Simulation summary

| Crystal | Case | Theory | Remark | Piezoelectric constant e33 [C/m²] | Piezoelectric constant e31 [C/m²] | Piezoelectric constant e15 [C/m²] | Piezoelectric constant e31,f of a clamped film [C/m²] |
|---|---|---|---|---|---|---|---|
| Yb-doped wurtzite AlN with Yb on 16.7% of cation sites | zero stress, one Al40Yb8N48 special quasirandom structure (SQS), single-domain | HSE | not checked against measurements | 1.88 | -0.72 | -0.33 | -1.52 |